Simulation summary

amorphous InGaZnO4, Zn atom (bonded to 4 O; 2.64 Å from the defect) at an O vacancy (charge 0; the missing O was bonded to 1 Ga and 3 Zn; nearest metals Zn at 1.7 Å, Zn at 1.8 Å, Ga at 1.8 Å, Zn at 2.6 Å and In at 3.4 Å) by DFT (r2SCAN) (remark: such values missed their lab check; a learned potential made the glass) → zinc-67 quadrupolar coupling C_Q -22.7 MHz, EFG asymmetry parameter η 0.89